| compound | space group | case | method | remark | result |
|---|---|---|---|---|---|
| SnSSe | - | freestanding sheet | PBE+D3(BJ) | doubtful | E_vac − E_CBM 5.03 eV |
| monoclinic Ge₃Si₃N₈ | #6 | - | PBEsol | - | conduction-band effective mass 0.38 m_e |
| As₂Te₃ (arsenic telluride) | - | freestanding sheet | PBE | - | E_vac − E_CBM 4.22 eV |
| tetragonal HfNiGe₅ | #123 | - | PBE | - | computed energy band gap 0.00 eV |